am-InGaZnO4, O atom (bonded to 1 In and 2 Ga; to 1 In, 2 Ga and 1 Zn without the defect; 2.75 Å from the defect) at an O vacancy holding one H (charge +1; as H on metal; the missing O was bonded to 1 In, 1 Ga and 1 Zn; nearest metals Zn at 1.9 Å, Ga at 2.0 Å, In at 2.2 Å, Ga at 2.6 Å and Ga at 2.9 Å) by LAK on r²SCAN geometries (remark: such values missed their lab check; a learned potential made the glass) -> quadrupole coupling C_Q of ¹⁷O 4.57 MHz